First-principles data

When the reaction HfCp2Me2 → Hf(C5H5)2Me* + Me* (HfCp2Me2 = bis(cyclopentadienyl)dimethylhafnium) at a full inhibitor layer of acetic acid (bound by AcOH → C2H3O2* + ½ H2; 6.7 per nm²), less one molecule per cell, on clean (111) facet of Cu (surface cell area 1.48 nm²) is calculated with r2SCAN+rVV10 (remark: an unconfirmed saddle; the inhibitors move aside, over an unknown barrier), the Bader net atomic charge of the reacting Cu at the saddle point is 0.16 e, the Bader net atomic charge of the reacting Hf at the saddle point is 1.98 e and the Bader net atomic charge of the reacting C at the saddle point is -0.35 e.